DFT results

Task: estimate the r2SCAN result for the (211) surface of MoRu8 (I4/mmm).
Answer: surface energy 2.8 J/m2

Q: What does r²SCAN+rVV10 give for a (10-12)-oriented hexagonal BaSn₃O₄ surface (P-62c, #190)?
A: The surface energy is 0.8 J/m2.

Task: estimate the r²SCAN+rVV10 result for a (132)-oriented orthorhombic ThRh₂In₂ surface (Cmc2₁, #36).
Answer: surface energy 1.4 J/m2

Task: estimate the r²SCAN+rVV10 result for a (10-1)-oriented monoclinic KSnO₂ surface (P2₁/c, #14).
Answer: surface energy 0.5 J/m2

Q: What does r2SCAN give for a (11-22)-oriented hexagonal Zr₃O surface (P6₃22, #182)?
A: The surface energy is 2.0 J/m2.

Task: estimate the r2SCAN result for a (14-50)-oriented rhombohedral YBi₃O₆ surface (R-3, #148).
Answer: surface energy 0.4 J/m2

Q: What does r2SCAN give for a (331)-oriented pyrochlore Y₂Hf₂O₇ surface?
A: The surface energy is 1.3 J/m2.

Q: What does r2SCAN give for the (101) surface of Ag2CdGeS4 (I-4) (remark: may be polar)?
A: The surface energy is 0.4 J/m2.

Q: What does r2SCAN give for a (100)-oriented orthorhombic Fe₁₃Ga₃ surface (Amm2, #38)?
A: The surface energy is 1.9 J/m2.

Q: What does r2SCAN give for a (11-1)-oriented monoclinic Cu₂ZnSiTe₃S surface (Cm, #8)?
A: The surface energy is 0.4 J/m2.

Task: estimate the r2SCAN result for a (01-1)-oriented triclinic CuNi₃O₆ surface (P-1, #2).
Answer: surface energy 1.2 J/m2

Q: What does r2SCAN give for the (211) surface of antiperovskite Sr3SnO (Pm-3m)?
A: The surface energy is 0.8 J/m2.

Q: What does PBEsol give for a (110)-oriented tetragonal Zr₆Sn₂O surface (P4/mnc, #128)?
A: The surface energy is 1.6 J/m2.

Q: What does PBEsol give for a (11-22)-oriented hexagonal LaPd₅ surface (P6/mmm, #191)?
A: The surface energy is 1.7 J/m2.

Q: What does r2SCAN give for a (131)-oriented orthorhombic Nb₅Bi surface (Cmmm, #65)?
A: The surface energy is 1.7 J/m2.

Task: estimate the r2SCAN result for a (101)-oriented orthorhombic RbY(TeO₃)₂ surface (Pnma, #62).
Answer: surface energy 0.3 J/m2

Q: What does r²SCAN+rVV10 give for a (0001)-oriented rhombohedral BiScTe₃ surface (R3m, #160)?
A: The surface energy is 0.2 J/m2.

Task: estimate the r²SCAN+D4 result for a (0001)-oriented rhombohedral ordered As₂Te₁.₅Se₁.₅ surface (R3m, #160).
Answer: surface energy 0.1 J/m2

Task: estimate the r2SCAN result for a (11-20)-oriented hexagonal SrErAl₃SiO₃N₄ surface (P6₃mc, #186).
Answer: surface energy 1.9 J/m2

Task: estimate the r2SCAN result for a (0001)-oriented trigonal FeCoAl surface (P3m1, #156).
Answer: surface energy 2.3 J/m2

Q: What does r2SCAN give for a (10-11)-oriented trigonal PrZn₂P₂ surface (P-3m1, #164)?
A: The surface energy is 0.6 J/m2.

Q: What does r2SCAN give for the (10-14) surface of BiInTe2 (R-3m)?
A: The surface energy is 0.2 J/m2.

Q: What does r2SCAN give for a (10-1)-oriented monoclinic Rb₂PaF₇ surface (C2/c, #15)?
A: The surface energy is 0.2 J/m2.

Task: estimate the r2SCAN result for a (001)-oriented orthorhombic Ho₂Ir₂Si surface (Immm, #71).
Answer: surface energy 1.2 J/m2